r²SCAN+SOC gives a Zn-for-Ga substitution in Zr4GaSb (P4/mcc, No. 124) (1 in 4) a mean density of states in a window of roughly ±0.4 eV centred on E_F of 0.688 states/eV per atom.
PBEsol gives neutral Pd on the Co site (next to 1 Pd and 6 Te) in Co2PdNiTe6 (R3, No. 146) (30-atom cell) a mean density of states in a window of roughly ±0.4 eV centred on E_F of 0.650 states/eV per atom.
r²SCAN+SOC predicts that Cd substituting for Au in Au (I4/mmm) (1 in 36) has a mean density of states in a window of roughly ±0.4 eV centred on E_F of 0.279 states/eV per atom.
HSE06 predicts that a Zr-for-Ti substitution (site 2 of 3) in Ti5MoCo4 (P4/mmm, No. 123) (1 in 20) has a mean density of states in a window of roughly ±0.4 eV centred on E_F of 0.673 states/eV per atom.
HISS gives a Bi-for-Sn substitution in TiSnNbS6 (Cm, No. 8) (16.7% Bi) a mean density of states in a window of roughly ±0.4 eV centred on E_F of 0.226 states/eV per atom.
vdW-DF3-opt1 predicts that a sheet of TaWS3Se has a mean density of states in a window of roughly ±0.4 eV centred on E_F of 0.416 states/eV per atom.
r²SCAN+D3(BJ)-ATM predicts that a P-for-C substitution (site 1 of 2) in GeSiC (Cm, No. 8) (1 in 12) has a mean density of states in a window of roughly ±0.4 eV centred on E_F of 0.119 states/eV per atom.
mTASK predicts that a Cl-for-O substitution in BaRu2O6 (P-31m, No. 162) (16.7% Cl) (remark: doubtful: the average over energy may be far from the value at the Fermi level itself, and can even change the other way) has a mean density of states in a window of roughly ±0.4 eV centred on E_F of 0.503 states/eV per atom.